Simulation summary

Within hybrid DFT (HSE06), orthorhombic BaYTeSeH in Pmmm is found to have a ρ of 4.983 g/cm^3, an average nearest-neighbor distance ⟨dNN⟩ of 2.732 Å, an average bond length from Se to its 2 closest atoms of 2.797 Å and an average bond length from Te to its 2 closest atoms of 2.969 Å. A sheet of Nb3Te2 in I4/mmm (1 layer) was studied in r2SCAN+D3(BJ), where its average nearest-neighbor distance ⟨dNN⟩ equals 2.882 Å, its thickness between the outermost atoms equals 5.978 Å and its lattice parameter a equals 3.493 Å. Within r2SCAN+rVV10+SOC, Cu4Zn2Si2TeSe7 in P1 (close pair) (remark: doubtful: it includes the strain energy of another functional's geometry) is found to have a binding energy Eb of the defect pair (negative for attraction) of 0.134 eV. The (0 1 0) facet of monoclinic AuAg₃ in C2/m (7.2 Å film) was studied in DFT (r2SCAN), where its DOS within ~0.2 eV of EF equals 0.261 states/eV per atom. The neutral Vac_{Mo} defect (8-fold site) in orthorhombic TiMo in Pmmn (32-atom cell, Ti-rich) was studied in DFT (r2SCAN), where its E_form equals 2.47 eV. A neutral H interstitial in Ba2Ru3O10 in P-1 (30-atom cell, from the pure elements) was studied in r2SCAN-L (remark: doubtful: it includes the strain energy of another functional's geometry), where its E_form equals -1.89 eV. Within PET-OMat-S (machine-learned potential), hexagonal Hf₃Mn₃GaSb₂ in P6̄2m is found to have a cell volume per atom of 19.1 Å³ per atom. Within WC, the (100) surface of RuGeSi in P4/nmm (10.2 Å film) is found to have a DOS within ~0.2 eV of EF of 0.368 states/eV per atom. Ti5MoSe8 in P1 (far pair) was studied in DFT (r2SCAN), where its DOS within ~0.4 eV of EF equals 0.564 states/eV per atom and its binding energy Eb of the defect pair (negative for attraction) equals -0.076 eV. Within DFT-PBEsol, Nb₂CuC MAX phase is found to have an incompressibility of 192 GPa. Within MACE-MPA-0 (machine-learned potential), Te substituting for Se in Pd2Se3 in R-3c (1 in 24) is found to have a substitution energy of -0.10 eV. Within HSE06+D3(BJ), the Zr_{Ti} defect in CdI2-type TiTe₂ (1 in 9) is found to have a DOS within ~0.4 eV of EF of 0.309 states/eV per atom. rhombohedral ZrTi₆Sn₃Si in R3m was studied in DFT-PBEsol, where its heat of formation equals -0.54 eV atom⁻¹. Within HISS, the (0 1 0) facet of orthorhombic Ag₂Te₃ in Immm (8.7 Å film) (remark: doubtful: it includes the strain energy of another functional's geometry) is found to have a surface energy γ of 0.39 J/m^2. A (001) film of TiPd2 (about 9 Å thick, with Pt for the outermost Pd) was studied in hybrid DFT (HSE06), where its electron work function equals 4.94 eV. The (1 0 0) facet of tetragonal MgPt₄Pd₄ in I4/mmm (8.3 Å film) was studied in MVS, where its calculated electronic band gap equals 0.00 eV. Within DFT-PBEsol, the Bi_{Hg} defect in stannite Cu₂HgSiTe₄ (1 in 5) is found to have a calculated largest energy gap near the Fermi level of 0.394 eV and a calculated E_gap (HOMO-LUMO) of 0.000 eV. Within DFT-PBEsol, rhombohedral Ta₇Cu₆ in R3̄m is found to have a DOS within ~0.4 eV of EF of 0.769 states/eV per atom. Within DFT-PBEsol, the (1 0 0) facet of tetragonal Rh₃CuGa₄ in I4/mmm (4.0 Å film) is found to have an average nearest-neighbor distance ⟨dNN⟩ of 2.478 Å, a distance between the top and bottom atomic planes of the slab of 2.659 Å and a shortest nearest-neighbor distance of 2.408 Å. Within rev-vdW-DF2, a (010) film of Al2Cu (about 8 Å thick ({110} on the underlying cubic axes)) (remark: doubtful) is found to have a DOS within ~0.2 eV of EF of 0.297 states/eV per atom. The Se_{Te} defect in rhombohedral Cu₃TeS₃F in R3m (1 in 4) was studied in MS-B86bl (remark: doubtful: it includes the strain energy of another functional's geometry), where its substitution energy equals 0.34 eV. Within SevenNet-l3i5 (machine-learned potential), monoclinic Y₄In₅Se₃ in C2/m is found to have an elastic Debye temperature θD of 182.6 K. Within DFT (r2SCAN), the Pt_{Ni} defect (6-fold site) in monoclinic CoPdNi₂Si₄ in Pm (12.5% Pt) is found to have a lattice parameter a of 5.300 Å, a b-axis length of 3.305 Å, a unit-cell parameter c of 5.816 Å, a mean dopant–neighbour distance over the 6 closest atoms of 2.420 Å and a volumetric strain based on volume per atom of 1.794 %. Within DFT (LDA), monoclinic PtPdS₄ in C2/m (remark: doubtful: it relaxed to a cell whose proportions differ from the given one's by over 8%) is found to have a DOS within ~0.4 eV of EF of 0.285 states/eV per atom. Within HISS, the Ir_{Si} defect in CrB-type ScSi in Cmcm (1 in 14) is found to have a DOS within ~0.4 eV of EF of 0.418 states/eV per atom. Within DFT-PBEsol, the (1 1 0) facet of tetragonal Mn₂Fe₂PdNi₃ in P4/mmm (7.5 Å film) is found to have an average nearest-neighbor distance ⟨dNN⟩ of 2.426 Å, a distance between the top and bottom atomic planes of the slab of 5.971 Å and a shortest nearest-neighbor distance of 2.373 Å. monoclinic CaPt₃P in Pm was studied in HSEsol, where its DOS within ~0.4 eV of EF equals 0.380 states/eV per atom. The Zr_{Sr} defect in hexagonal SrZn₅ in P6/mmm (1 in 6) was studied in DFT (r2SCAN), where its lattice parameter a equals 5.410 Å, its unit-cell parameter c equals 4.182 Å, its mean dopant–neighbour distance over the 18 closest atoms equals 3.228 Å and its volumetric strain based on volume per atom equals -2.933 %. Within PET-OMAD-S (machine-learned potential), TlIn7Te4 in Cm is found to have a heat of formation of -0.17 eV atom⁻¹. Within DFT (LDA), the neutral Sr_{Ca} defect (next to 4 Au, 8 Ca and 1 Sr) in tetragonal SrCa₂Au in P4mm (32-atom cell, from the pure elements) (remark: doubtful: it includes the strain energy of another functional's geometry) is found to have an E_form of 0.00 eV. monoclinic Ni₅O₈ in C2/m was studied in DFT (r2SCAN) (remark: not the ground state), where its largest on-site spin moment equals 1.571 μB. The neutral Ag_{Ca} defect in tetragonal Ca₂LaAgF₈ in I4/mmm (24-atom cell, from the pure elements) was studied in DFT (r2SCAN), where its E_form equals 8.95 eV.